Computed values

rhombohedral barium metatitanate / GGA-PBEsol / lowest eigenvalue of the piezoelectric strain tensor d<sub>3jk</sub> (field along polar axis 3): 6.2 pC/N / largest squared coupling factor of the thickness-shear mode: 74.4 % / highest e<sub>31</sub>,f of a substrate-clamped film: 12.04 C m⁻² / (e<sub>31</sub>,f²/ε)_max: 95.2 GPa
Ca<sub>13</sub>Mg<sub>8</sub>Te<sub>7</sub>O<sub>42</sub> (R3) / r²SCAN / lowest eigenvalue of the piezoelectric strain tensor d<sub>3jk</sub> (field along polar axis 3): -5.9 pC/N / largest squared coupling factor of the thickness-shear mode: 16.3 % / highest e<sub>31</sub>,f of a substrate-clamped film: 1.83 C m⁻² / (e<sub>31</sub>,f²/ε)_max: 12.7 GPa